Simulation summary

CsAmW2O8 (space group C2/c) by HSE06 hybrid DFT => computed band gap Eg 3.3 eV
Cr₂O₅ (space group Pmmn) by r2SCAN+U+rVV10 => computed band gap Eg 1.6 eV
SnCo₂La₄ (space group Cc) by r2SCAN meta-GGA => computed band gap Eg 0.0 eV
krausite (KFe(SO₄)₂·H₂O) by HSE06 hybrid DFT => computed band gap Eg 3.6 eV